First-principles data

We ran r2SCAN meta-GGA on Mg3AgAu12 (P4/mmm) and found that its energy of formation is -0.31 eV per atom.

We ran r2SCAN+rVV10 on Sr2BaSiO (P4/mmm, tetragonal) and found that its energy of formation is -1.45 eV per atom.

When Pd2Ni2Ti2ZrAs4 (Pm, monoclinic) is calculated with r2SCAN meta-GGA, the energy of formation is -0.80 eV per atom.

We ran r2SCAN meta-GGA on Pt6VNb (P4/mmm, tetragonal) and found that its energy of formation is -0.59 eV per atom.

When YHfRh (Imma) is calculated with r2SCAN meta-GGA, the energy of formation is -0.59 eV per atom.

We ran r2SCAN meta-GGA on PtAg3Au4 (Immm) and found that its energy of formation is -0.01 eV per atom.

When SrY4Se5 (R-3m) is calculated with r2SCAN+rVV10, the energy of formation is -2.10 eV per atom.

When Pb2K2S3 (I213, cubic) is calculated with r2SCAN+rVV10, the energy of formation is -0.95 eV per atom.

We ran r2SCAN meta-GGA on MnNiCuS4 (Imma, orthorhombic) and found that its energy of formation is -0.61 eV per atom.

We ran r2SCAN meta-GGA on Zn3Zr2Y3 (Immm, orthorhombic) and found that its energy of formation is -0.26 eV per atom.

When Pb3GaCl7 (C2/m) is calculated with r2SCAN+rVV10, the energy of formation is -1.25 eV per atom.

When Sr4PdCu3 (Pmm2) is calculated with r2SCAN meta-GGA, the energy of formation is -0.19 eV per atom.

We ran r2SCAN meta-GGA on RbNpS2O8 (P21/c, monoclinic) and found that its energy of formation is -2.20 eV per atom.

When In3PtY3Si2 (P-62m, hexagonal) is calculated with r2SCAN meta-GGA, the energy of formation is -0.80 eV per atom.

When PtLa2Te (R-3m, rhombohedral) is calculated with r2SCAN+rVV10, the energy of formation is -1.51 eV per atom.

We ran r2SCAN+U on In6PuO12 (R-3) and found that its energy of formation is -2.04 eV per atom.

When GaPdRuSc (F-43m, cubic) is calculated with r2SCAN meta-GGA, the energy of formation is -0.74 eV per atom.

We ran r2SCAN+U on NiZn2Na3F9 (P-3m1, trigonal) and found that its energy of formation is -2.65 eV per atom.

When SnZnRh2 (Fm-3m, cubic) is calculated with r2SCAN meta-GGA, the energy of formation is -0.52 eV per atom.

When MnCr2MoB4 (Pmm2, orthorhombic) is calculated with r2SCAN meta-GGA, the energy of formation is -0.42 eV per atom.

We ran r2SCAN+rVV10 on ZnCoSb6 (C2/m, monoclinic) and found that its energy of formation is 0.01 eV per atom.

We ran r2SCAN+U on Co3Rb2F8 (C2/m, monoclinic) and found that its energy of formation is -2.55 eV per atom.

We ran r2SCAN meta-GGA on CrCeGe3 (P63/mmc, hexagonal) and found that its energy of formation is -0.46 eV per atom.

When Sc4MgZn3 (R-3m) is calculated with r2SCAN meta-GGA, the energy of formation is -0.31 eV per atom.